DFT results

formula & symmetry & case & method & result \\
\hline
Ta3BeB5 & Amm2 & - & r2SCAN & volume 9.3 Å³ per atom \\
FeCoSi2 & P21 & - & revTPSS & theoretical density 6.68 g/cc; electronic density of states at the Fermi level N(EF) 0.09 per eV per atom \\
BiCmV6O18 & P1 & - & r2SCAN & elastic shear modulus 19 GPa; tensile modulus 47 GPa \\
Ta14NbSn & Cmmm & (110) slab & r2SCAN & surface energy σ 2.62 J/m² \\
Na2BiTaO6 & P21/c & - & HSE06 & computed electronic band gap 2.84 eV \\
Ag7MnV7SiF48 & C2/m & - & r2SCAN & E_form -2.63 eV per atom \\
H2SiCO & I212121 & (001) slab & r2SCAN+rVV10 & ionization energy 6.15 eV \\
Zn2(OH)3Cl & Pnma & - & r2SCAN+rVV10 & incompressibility 64 GPa \\
Lu2Sc3O7 & C2/m & (20-3) slab & PBEsol & surface energy σ 1.33 J/m² \\
CuZn5S5Br & Pmc21 & - & r2SCAN+rVV10 & area-averaged γ of the equilibrium crystal shape (ECS) 0.37 J/m²; dominant facet family's share of the equilibrium crystal shape (ECS) area 62 %; degree of flatness of the equilibrium particle shape 2.85; formation energy of a 5-nanometer particle -0.775 eV per atom \\
CaB2C2 & I4/mcm & (103) slab & r2SCAN & surface energy σ 1.50 J/m² \\
Li3B13N13 & Pm & - & r2SCAN+rVV10 & volume 8.8 Å³ per atom \\